Computed values

crystal  symmetry  method  bulk modulus [GPa]
hexagonal Sc$_3$Mg$_3$Pd$_2$  P-62m, #189  r2SCAN meta-GGA  74